{"compound": "SrRhP", "space_group": "P213, cubic", "method": "r²SCAN", "nearest neighbours (Rh–P) [Å]": 2.28, "nearest neighbours (Sr–P) [Å]": 3.11}